Task: estimate the HSE06 (partly with r2SCAN force constants) + T-matrix and Boltzmann transport result for the Fᵢ defect in cubic InAs (No. 216) (charge -1, no free-carrier scattering, 1e20 defects/cm³) (remark: the same calculation in r2SCAN missed its lab check on dopants that give free carriers; the defect's scattering is probably a little low).
Answer: mean phonon-defect scattering rate from the force-constant change alone (0.5 THz) 0.059 ns⁻¹, mean phonon-defect scattering rate from the force-constant change alone (1 THz) 2.1 ns⁻¹, mean phonon-defect scattering rate from the force-constant change alone (1.5 THz) 60 ns⁻¹ and mean phonon-defect scattering rate from the force-constant change alone (2 THz) 30 ns⁻¹

Q: What does DFT-PBEsol give for the band of the Si-H stretch of SiH bonded to Ge and two Si (one mode per cell) at the reacting site after the step Si2H6(g) → Si2H5* + H* (at two bonded surface atoms (bare Ge and bare Ge)) on otherwise H-covered Si(110) (1.3 nm² cell) (remark: the product may have lower forms)?
A: The harmonic wavenumber is 2084 cm-1.